Calculated properties

Crystal, Space group, System, Theory, Remark, Result
wurtzite AlN, "P6₃mc, No. 186", "vacancy–O complex (v_N–O_N), ground-state configuration in each charge state", r2SCAN, its two charges lie on unlike sites or axes; not checked against measurements, transition level above valence band (0/-1) 4.05 eV; pressure coefficient of the transition level's height above the valence band (0/-1) 12 meV/GPa; pressure coefficient of the transition level's depth below the conduction band (0/-1) 30 meV/GPa
gaseous Re(O)Me, -, name: methyloxorhenium, PBE0-D3(BJ)//ωB97X-D3(BJ), not checked against measurements; a ground state's spin is unsure, adiabatic ionization energy 8.21 eV; adiabatic electron affinity 1.01 eV; anion vertical detachment energy 1.26 eV
splitting of Ge(OH)₂F-OSiH₃ (model cluster for the oxide of SiGe) at its Ge–O bond with HF₂⁻ as the etchant in aqueous medium, -, "with 3 extra explicit water molecules and 1 M etchant, via an associative route", ωB97M-V/SMD//B3LYP-D4, this method missed its lab check, "Gibbs energy of the reactant complex relative to the separated reactants (25 °C) 9.1 kJ/mol; Gibbs energy of the first transition state relative to the separated reactants (Ge-F forms, 25 °C) 14.2 kJ/mol; Gibbs energy of the first intermediate relative to the separated reactants (adduct, 25 °C) -17.9 kJ/mol; Gibbs energy of the second transition state relative to the separated reactants (Ge-F forms and H transfer, 25 °C) 13.1 kJ/mol; Gibbs energy of the second intermediate relative to the separated reactants (adduct, 25 °C) -0.7 kJ/mol; Gibbs energy of the third intermediate relative to the separated reactants (adduct, 25 °C) -12.3 kJ/mol"
Si(100)-(2×1):H with one H per dimer atom, -, "reaction Si-H* + SiMe3(NMe2) → Si-NMe2* + SiHMe3 (SiMe3(NMe2) = (dimethylamino)trimethylsilane), simulation cell cross-section 1.18 nm²", r²SCAN+rVV10, -, length of the new Si-N bond in the product 1.73 Å
non-crystalline Ga-Zn oxide of metal composition Ga:Zn = 2:1, -, "O atom (bonded to 2 Ga and 2 Zn at 1.90 to 2.16 Å), pristine structure from quench run 1", r2SCAN, such values missed their lab check; a learned potential made the glass, quadrupole coupling C_Q of ¹⁷O 4.20 MHz; field-gradient asymmetry η 0.79
"magnesium and hafnium co-doped GaN, hexagonal BN-like polymorph with planarity enforced, 4.17% and 4.17% of cation sites respectively", -, "σ = 0, single SQS configuration, Ga₄₄Mg₂Hf₂N₄₈", PBEsol, not checked against measurements, energy relative to the wurtzite phase 396.3 meV per formula unit
splitting of an adsorbed N₂ molecule into 2 N adatoms on Ir(111), -, -, r²SCAN+rVV10//rev-vdW-DF2, the same calculation in rev-vdW-DF2 missed its lab check, activation barrier from the adsorbed reactant 2.57 eV; energy of the transition state relative to the gas-phase reactant 1.80 eV
4H-SiC, P63mc, "interstitial F, 4H polytype, charge -1, no free-carrier scattering, 1e20 defects/cm³, averaged over directions", r²SCAN + T-matrix and Boltzmann transport, this method missed its lab check on dopants that give free carriers; the defect's scattering is probably a little low, "lattice thermal conductivity at 300 K (with only the defect's force-constant change, as if it had no mass) 335 W/(m K)"
atomic H on the unpassivated (001) facet of m-ZrO₂, -, 0.93 adsorbates per nm², rev-vdW-DF2//r²SCAN+rVV10, "not checked against measurements; the surface is metastable, as it has a lower form", adsorption energy (negative if bound) -1.70 eV; adsorption energy (against half a free H2 molecule) 0.73 eV
reduced-density amorphous InGaZnO₄ (ρ = 5.24 g cm⁻³), -, "O atom (bonded to 1 In, 1 Ga and 1 Zn; 2.88 Å from the defect) at interstitial H (charge +1; as a hydroxyl; nearest metals Zn at 2.7 Å, Zn at 2.7 Å, Zn at 2.7 Å, Zn at 3.5 Å and In at 3.8 Å)", r2SCAN, "not checked against measurements; a learned potential made the glass; without the cell's charged background, about 0.2 eV higher per unit of positive charge; with the core hole its sign may differ", initial-state O 1s binding-energy shift (relative to its element's mean in the defect-free film) -0.21 eV; initial-state O 1s binding-energy shift (relative to the same atom without the defect) 0.06 eV
isolated system of one neutral krypton atom and one neutral rubidium atom, -, "lowest-lying state found, unrestricted orbitals", scalar-relativistic r²SCAN, -, net number of unpaired spins (0.7 Å apart) 1; net number of unpaired spins (0.8 Å apart) 1; net number of unpaired spins (0.9 Å apart) 1; net number of unpaired spins (1 Å apart) 3; net number of unpaired spins (1.1 Å apart) 3; net number of unpaired spins (1.2 Å apart) 3
non-crystalline In-Ga oxide of metal composition In:Ga = 1:1, -, "O atom (bonded to 1 In and 2 Ga; to 2 In and 2 Ga without the defect; 3.99 Å from the defect) at interstitial H (charge +1; as a hydroxyl; nearest metals Ga at 2.5 Å, Ga at 2.7 Å, In at 2.7 Å, In at 2.7 Å and Ga at 2.8 Å)", LAK on r²SCAN geometries, such values missed their lab check; a learned potential made the glass, quadrupole coupling C_Q of ¹⁷O 4.85 MHz